We ran PBE0 on RbNaMg2As2 [P4mm] and found that its calculated smallest valence-to-conduction band gap at the same k-point is 2.111 eV, its Hill shear modulus is 14.96 GPa, its polycrystalline Young's modulus (Hill) is 36.75 GPa, its elastic constant C11 is 71.08 GPa, its elastic constant C12 is 5.20 GPa and its elastic constant C13 is 12.56 GPa.